Compound	Case	Method	Vacancy-induced Δμ_tot [Bohr magnetons]
perovskite lanthanum tungsten nitride	neutral missing N atom	r²SCAN	0.00